Simulation summary

We ran HSE06@PBE on the (11-20) surface of rhombohedral germanium(II) telluride (12.7 Å thick film) and found that its ionization potential (IP) is 5.00 eV. We ran PBEsol on the (11-20) surface of ZrTaC₂ in R-3m, #166 (8.0 Å thick film) and found that its electron work function is 3.66 eV. We ran HSE06@PBE on a nanosheet of 1T-stannic sulfide (1-layer-thick film) and found that its ionization potential (IP) is 7.31 eV. When SnS2 (P-3m1) is measured, the ionisation energy is 6.54 eV. When a nanosheet of SnGeSb₄Te₈ in Cm, #8 (1-layer-thick film) is calculated with LDA (remark: doubtful: it includes the strain energy of another functional's geometry), the formation energy is -0.08 eV per atom. We ran r2SCAN on the neutral silicon vacancy (VSi) in FeB-type titanium monosilicide (32-atom simulation cell) and found that its average outward movement of the atoms coordinating the defect site is -0.016 Å and its largest host-atom relaxation distance is 0.122 Å. We ran PBEsol on the (11-20) surface of TlBiS₂ (thallium bismuth disulfide) in R-3m, #166 (8.2 Å thick film) and found that its CBM depth below vacuum is 3.38 eV. We ran PBEsol on a (111) slab of Ag (metallic silver) (slab thickness of about 10 Å) and found that its electron work function is 4.51 eV. When the (1 0 0) surface of Cd₂ZnS₃ in I-4m2, #119 (8.1 Å thick film) is calculated with PBE, the surface energy is 0.36 J/m². We ran LDA on ordered Sn₀.₂₅Ge₀.₇₅I₂ in R-3m, #166 and found that its conduction-band effective mass is 0.28 m_e. When the (1 1 0) surface of RuIr in P4/mmm, #123 (3.8 Å thick film) is calculated with PBE, the electron work function is 5.26 eV. We ran MACE-MPA-0 (machine-learned potential) on Rb₂TeBr₃Cl₃ in Fmm2, #42 (remark: doubtful: the cell and its end members may not have kept one structure) and found that its E_mix (ref. Rb₂TeCl₆ and Rb₂TeBr₆, both Fm-3m) is 2.573 meV atom⁻¹. We ran PBE on ordered Si₀.₅Ge₂.₅N₄ in I-4, #82 and found that its density is 5.294 g/cm^3, its average nearest-neighbor distance is 1.819 Å, its unit-cell edge length a is 6.830 Å, its cell length c is 6.767 Å, its average nearest-neighbor distance around Ge (CN = 4) is 1.862 Å and its average nearest-neighbor distance around Si (CN = 4) is 1.765 Å. We ran LDA (VWN) on B₆P₄SbAs in C222, #21 (remark: doubtful: it includes the strain energy of another functional's geometry) and found that its E_mix (ref. B₃P₂As and B₃P₂Sb, both I-4m2) is 7.623 meV atom⁻¹. We ran PBE+D3(BJ) on a sheet of SiSSe in P3m1 (1 layer) and found that its cleavage energy E_cl is 0.37 J/m². When the (11-20) surface of CsSbF₆ (caesium hexafluoroantimonate) in R-3, #148 (11.3 Å thick film) is calculated with optB88-vdW, the CBM depth below vacuum is 5.33 eV. We ran MACE-MPA-0 (machine-learned potential) on the (11-20) surface of NiAl₂ in P-3m1, #164 (11.1 Å thick film) and found that its surface energy is 1.27 J/m².